crystal, space group, case, method, remark, result
Sc3GaO6, R3, -, PBEsol, doubtful, hole eff. mass (directional harmonic avg.) 1.255 m_e
ordered MoS₁.₇₅Se₀.₂₅, No. 8, -, PBE, -, hole eff. mass (directional harmonic avg.) 0.728 m_e
NaSnP, P63mc, +3% biaxial strain in the (10-10) plane, RPBE, -, hole eff. mass (directional harmonic avg.) 0.488 m_e; energy difference ΔE with respect to the unstrained lattice 8.680 meV atom⁻¹; average in-plane stress (tensile positive) 1.544 GPa
ScGaCu₂Se₄, No. 82, -, PBEsol, doubtful, hole eff. mass (directional harmonic avg.) 0.811 m_e
ordered In₀.₄Al₀.₆N, No. 166, +2.4% biaxial strain in the (0001) plane, LDA, -, hole eff. mass (directional harmonic avg.) 0.790 m_e
TiLa₂SrO₆, No. 155, -, BLYP, doubtful, hole eff. mass (directional harmonic avg.) 3.436 m_e
beta-Ge₃N₄, No. 176, -, PBEsol, -, hole eff. mass (directional harmonic avg.) 5.834 m_e
rock-salt MgSe, No. 225, -, PW91, -, hole eff. mass (directional harmonic avg.) 0.353 m_e